We ran PBEsol on MgCdHg<sub>2</sub>S<sub>4</sub> (R3m) and found that its VRH shear modulus G is 16.71 GPa, its Hill-averaged Young's modulus is 45.85 GPa, its elastic stiffness coefficient c<sub>11</sub> is 88.78 GPa, its elastic stiffness coefficient c<sub>12</sub> is 49.29 GPa and its elastic stiffness coefficient c<sub>13</sub> is 42.54 GPa. We ran PBEsol on MoFeGa (I4mm) (remark: doubtful) and found that its E<sub>form</sub> is -0.12 eV atom⁻¹. We ran PBEsol on antifluorite Mg<sub>2</sub>C ((001) biaxial strain, ε = -0.75%) and found that its orientationally averaged effective hole mass (harmonic average) is 0.669 m_0, its strain energy is 1.393 meV atom⁻¹ and its mean in-plane stress σ<sub>∥</sub> (positive = tensile) is -2.228 GPa. When MnCoC2 (Amm2) (at 6 GPa) is calculated with HSE06, the calculated band gap is 0.00 eV.